Computed values

| crystal | symmetry | functional | remark | ΔHf [eV/atom] | experiment |
|---|---|---|---|---|---|
| Zn3P2 (zinc phosphide) | Pn-3m | DFT-LDA | - | 0.1 | Zn3P2 (P42/nmc): formation enthalpy -159 kJ/mol (298 K, relative to white phosphorus) |
| CdGeTe2 | I4/mcm | SevenNet-0 (machine-learned potential) | doubtful: it includes the strain energy of another functional's geometry | -0.1 | - |